DFT results

At the r2SCAN level, B₂NP in R3m, #160 ((0001) plane strained biaxially by +2%) shows an elastic strain energy of 11.08 meV per atom and an average in-plane normal stress (+ tensile, − compressive) of 9.966 GPa. According to PET-OMat-S (machine-learned potential), CoRh in P-6m2, #187 (ε_biax = +3% in the (0001) plane, all other strains zero) has an elastic strain energy of 27.19 meV per atom and an average in-plane normal stress (+ tensile, − compressive) of 10.97 GPa. According to LDA, Sb₂STe₂ in R3m, #160 (ε_biax = +1% in the (0001) plane, all other strains zero) has an elastic strain energy of 2.111 meV per atom and an average in-plane normal stress (+ tensile, − compressive) of 1.180 GPa. At the MACE-MPA-0 (machine-learned potential) level, YLuSe2F2 in R-3m (-1.6% biaxial strain in the (0001) plane) shows an elastic strain energy of 5.411 meV per atom and an average in-plane normal stress (+ tensile, − compressive) of -2.568 GPa. At the PET-OMat-S (machine-learned potential) level, CuSr₂O₄ in I4/mmm, #139 (under uniaxial strain of +3% in the [001] direction) shows an elastic strain energy of 5.712 meV per atom and a uniaxial normal stress (compression negative) of 4.145 GPa. At the rev-vdW-DF2 level, h-boron nitride (shear strain of +0.75% between the [11-20] and [1-100] directions) shows an elastic strain energy of 0.541 meV per atom and a τ_shear of 2.564 GPa. According to SevenNet-0 (machine-learned potential), a 2D form of WSSe (biaxial strain ε∥ = +1%) has an elastic strain energy of 2.764 meV per atom and an average in-plane stress (tensile positive) of 1.418 N/m. At the WC level, Mg₃Se₂Te in P3m1, #156 ((0001) plane strained biaxially by -0.75%) shows an elastic strain energy of 0.710 meV per atom and an average in-plane normal stress (+ tensile, − compressive) of -0.533 GPa.